| Compound | Case | Functional | Remark | Change in conduction band alignment (CBM of SnS<sub>2</sub> referenced to the polar layer's CBM) [eV] | Change in the atom-averaged electrostatic potential difference V(SnS<sub>2</sub>) − V(polar layer) [V] |
|---|---|---|---|---|---|
| SnS<sub>2</sub>/Al<sub>2</sub>Se<sub>3</sub> heterobilayer with polar α-In<sub>2</sub>Se<sub>3</sub>-type Al<sub>2</sub>Se<sub>3</sub> | 1×1 on 1×1 cells, the polar layer strained to fit, as the polar layer's dipole switches from away from SnS2 to toward it | HSE06 on r²SCAN+rVV10 geometries | not checked against measurements; rough, as the gap is nearly or fully closed | -1.867 | 1.943 |